Within r2SCAN+rVV10, C2/m As2Te3(001) on R-3m GeSb2Te4(0001) is found to have an interfacial work of separation of 0.314 J/m2, a minimum atom–atom distance between film and substrate of 3.36 Å and an interfacial dipole of 0.0891 eV.
Ir(111) on Li₃PO₄(110) was studied in r2SCAN+rVV10 with HSE06 band edges, where its φ_Bn equals 4.99 eV.